DFT (PBEsol) run on a 6-atom Pd cluster on β-Si3N4(10-10) with 4.5 NH2 and 4.5 NH per nm², unreacted with the surface (remark: the same calculation in r2SCAN+rVV10 missed its lab check; an atom lies within the surface; a lower flat form between the capping groups may have been missed; the flat form isn't level) finished: energy of the heaped or upright form less the flat-lying form = -0.79 eV